Computed values

crystal  system  method  remark  X-ray absorption peak energy E_p (O K edge, 5th of 5 peaks) [eV]
a-InGaZnO4 at a low density of 4.75 g/cm³  O atom (neighbours Ga at 1.88 Å (which has 4 O), In at 2.14 Å (5 O), In at 2.19 Å (5 O)), sample 4, generated by quenching, no defect introduced, smeared by 1 eV, energy axis anchored to the peak position measured for ZnO  r²SCAN with a full core hole  such values missed their lab check; a learned potential made the glass  545.4